HSE06 gives a nearest-neighbor Lu_Hf–Ta_Hf pair in m-HfO2 (charge -1, spin 1/2, about C1 symmetry, nucleus: O with 3 Hf at 2.11 to 2.27 Å and 1 Ta at 2.20 Å, 2.2 Å from the atom with the most spin) a ¹⁷O Fermi contact term of 0.47 MHz, a uniaxial hyperfine constant b of the oxygen-17 nucleus (A∥ = a + 2b) of -3.96 MHz, a Voronoi spin population of the atom of 0.040 electrons and a Np↑ − Np↓ in the atom's PAW sphere of 0.008 electrons.
PBEsol on HSE06 geometries gives a nearest-neighbor Li_Ga–H_i pair in monoclinic Ga2O3 (charge +1, spin 1, on the Ga site with 4 O at a mean 1.84 Å, about Cs symmetry, nucleus: O with 1 Li at 1.88 Å and 2 Ga at 1.89 to 2.00 Å, with the most spin, mean of 2 alike) a ¹⁷O Fermi contact term of -17.1 MHz, a uniaxial hyperfine constant b of the oxygen-17 nucleus (A∥ = a + 2b) of -46.7 MHz, an e²qQ/h for ¹⁷O of -7.70 MHz and a Voronoi spin population of the atom of 0.613 electrons.
r2SCAN on HSE06 geometries gives a nearest-neighbor La_Al–La_Al pair in α-Al2O3 (space group No. 167) (charge +1, spin 1/2, about C1 symmetry, nucleus: O with 4 Al at 1.84 to 1.99 Å, 2.57 Å from the atom with the most spin) (remark: in a test radical the isotropic part was over 25% off the all-electron value) a ¹⁷O Fermi contact term of -4.72 MHz and a uniaxial hyperfine constant b of the oxygen-17 nucleus (A∥ = a + 2b) of -5.64 MHz.
PBEsol on HSE06 geometries predicts that a nearest-neighbor C_O–Mg_Zr pair in baddeleyite (ZrO2) (charge -1, spin 1/2, on the O site with 3 Zr at a mean 2.09 Å, about C1 symmetry, nucleus: O with 3 Zr at 2.04 to 2.13 Å, 2.81 Å from the atom with the most spin) (remark: this charge is never the stable one) has a ¹⁷O Fermi contact term of -3.89 MHz, a uniaxial hyperfine constant b of the oxygen-17 nucleus (A∥ = a + 2b) of -1.35 MHz and a Voronoi spin population of the atom of 0.008 electrons.